{"formula": "GeCSi6", "sg": "Pm", "xc": "DFT-PBE", "density [g/cm³]": 2.933, "mean distance to the nearest neighbour [Å]": 2.161, "lattice constant a [Å]": 6.092, "lattice constant b [Å]": 3.658, "lattice constant c [Å]": 6.433, "β of the conventional cell [°]": 90.46}